Calculated properties

DFT (r2SCAN) gives a Si dangling bond (backed by three Si, a centre of the Pb family) near the interface of nitrogen-incorporated SiO₂ on Si(001) (1.0 Å into the Si from interface 1, Fermi level at the VBM of Si, against H2 molecules) (remark: one site in one model; not checked against measurements) an E_f from the H-passivated site, q = 0 of 0.90 eV and an E_f from the H-passivated site, q = -1 of 1.72 eV.